According to rev-vdW-DF2, Mo(C2H5)Cp2Cl adsorbed on Mo(110) (remark: some starts fell apart, so it may be short-lived) has a d_min(Mo_ads-Mo_surf) of 2.52 Å, a d_min(C–Mo), adsorbate C to surface Mo of 2.16 Å, a d_min(Cl–Mo), adsorbate Cl to surface Mo of 2.57 Å, a longest Mo–C bond in the adsorbed species of 2.57 Å, a length of the longest C-C bond within the adsorbed species of 1.53 Å and a longest Mo–H bond in the adsorbed species of 2.16 Å.